DFT (PBE) run on Hf₄C₃N [Pm3̄m] finished: a = 4.619 angstrom
r2SCAN meta-GGA run on SnSi₅C₆ [P31m], Al_Si (site 2 of 2), sublattice concentration 1/15 finished: a = 5.475 angstrom, cell parameter along the c axis = 5.190 angstrom, average of the 4 shortest interatomic distances from the doping site = 2.011 angstrom, change in average atomic volume = 0.874 %